According to PBEsol, InBPAs [Pmm2] (remark: doubtful) has a mean density of states in a window of roughly ±0.2 eV centred on EF of 0.101 states/eV per atom.